{"formula": "Ba7Hf4Nb2O19", "sg": "#139", "case": "(001) slab", "xc": "r²SCAN", "surface energy [J/m^2]": 0.56}
{"formula": "Ca23PdSn4O32", "sg": "#10", "case": "(001) slab", "xc": "r²SCAN", "surface energy [J/m^2]": 0.73}
{"formula": "cubic Laves phase HfCr2", "case": "(311) slab", "xc": "r²SCAN", "surface energy [J/m^2]": 2.16}
{"formula": "ZrAsP", "sg": "#12", "case": "(11-1) slab", "xc": "r²SCAN", "surface energy [J/m^2]": 0.86}
{"formula": "sulvanite Cu3VS4", "sg": "P-43m", "case": "(211) surface", "xc": "r²SCAN", "remark": "may be polar", "surface energy [J/m^2]": 0.73}
{"formula": "KInB2N2", "sg": "#164", "case": "(0001) slab", "xc": "r²SCAN", "surface energy [J/m^2]": 0.05}
{"formula": "In2WN4", "sg": "#148", "case": "(3-1-21) slab", "xc": "r²SCAN", "surface energy [J/m^2]": 1.45}
{"formula": "BiTe2", "sg": "#164", "case": "(20-21) slab", "xc": "rev-vdW-DF2", "surface energy [J/m^2]": 0.35}
{"formula": "Li6Ga5N7", "sg": "R3m", "case": "(10-11) surface", "xc": "r²SCAN", "remark": "may be polar", "surface energy [J/m^2]": 1.29}
{"formula": "Rb2Ta2MoTeO12", "sg": "C2", "case": "(10-1) surface", "xc": "r²SCAN", "surface energy [J/m^2]": 1.19}
{"formula": "(C16H17ONSe)(C16H17O2N)", "sg": "#1", "case": "(100) slab", "xc": "r²SCAN+D4", "surface energy [J/m^2]": 0.13}
{"formula": "TiCoCu2", "sg": "#59", "case": "(211) slab", "xc": "r²SCAN", "surface energy [J/m^2]": 2.09}
{"formula": "Ba4Zn4Ge19", "sg": "I-42m", "case": "(110) surface", "xc": "r²SCAN", "surface energy [J/m^2]": 0.78}
{"formula": "Hg3Ti6N4", "sg": "#194", "case": "(0001) slab", "xc": "r²SCAN", "surface energy [J/m^2]": 0.80}
{"formula": "TlMg3Zn8Te12", "sg": "#1", "case": "(001) slab", "xc": "r²SCAN", "surface energy [J/m^2]": 0.29}
{"formula": "La11Rh4In9", "sg": "#65", "case": "(010) slab", "xc": "r²SCAN", "surface energy [J/m^2]": 0.99}
{"formula": "HfCo2", "sg": "P63/mmc", "case": "(10-11) surface", "xc": "r²SCAN", "surface energy [J/m^2]": 2.53}
{"formula": "Ti2FeCo3GaGe", "sg": "P4/nmm", "case": "(114) surface", "xc": "r²SCAN", "surface energy [J/m^2]": 2.15}
{"formula": "rhombohedral KNbO3", "sg": "R3m", "case": "(12-32) surface", "xc": "r²SCAN", "surface energy [J/m^2]": 0.99}
{"formula": "ScAsS3", "sg": "#62", "case": "(102) slab", "xc": "r²SCAN", "surface energy [J/m^2]": 0.14}
{"formula": "tantala", "sg": "#221", "case": "(111) slab", "xc": "r²SCAN", "surface energy [J/m^2]": 0.30}
{"formula": "Zr2As", "sg": "#129", "case": "(111) slab", "xc": "r²SCAN+rVV10", "surface energy [J/m^2]": 1.64}
{"formula": "ScVO3", "sg": "#148", "case": "(0001) slab", "xc": "r²SCAN", "surface energy [J/m^2]": 1.65}
{"formula": "Cs12Ag5BiCuV5Te20Se4", "sg": "#22", "case": "(011) slab", "xc": "r²SCAN+rVV10", "surface energy [J/m^2]": 0.25}
{"formula": "La12AuTa3O28", "sg": "#10", "case": "(100) slab", "xc": "r²SCAN", "remark": "may be polar", "surface energy [J/m^2]": 1.25}
{"formula": "SrMg3Pt2Ga2", "sg": "P3m1", "case": "(0001) surface", "xc": "r²SCAN", "surface energy [J/m^2]": 0.42}
{"formula": "Sc2Co3Ga", "sg": "#166", "case": "(01-12) slab", "xc": "r²SCAN", "surface energy [J/m^2]": 1.97}
{"formula": "Rb2HgI2Cl2", "sg": "#11", "case": "(20-1) slab", "xc": "r²SCAN+rVV10", "surface energy [J/m^2]": 0.19}
{"formula": "Rb5SiO4(OH)", "sg": "#12", "case": "(001) slab", "xc": "r²SCAN", "surface energy [J/m^2]": 0.35}
{"formula": "LuCuZnSe3", "sg": "#160", "case": "(10-17) slab", "xc": "r²SCAN", "surface energy [J/m^2]": 0.49}
{"formula": "Na2DyTcO6", "sg": "P21/c", "case": "(011) surface", "xc": "r²SCAN", "surface energy [J/m^2]": 0.87}
{"formula": "Sc2Mg2Ru", "sg": "#139", "case": "(001) slab", "xc": "r²SCAN+rVV10", "surface energy [J/m^2]": 0.89}